DFT results

1. Ni-Al compound Ni2Al3 in P-3m1, no. 164, Bi_Ni center: r2SCAN meta-GGA Bi Bader charge -1.30 e, local magnetic moment on Bi 0 μ_B, V_rel 22.0 Å^3, d_min(Bi-Al) 2.59 angstrom, d_min(Bi-Ni) 2.76 angstrom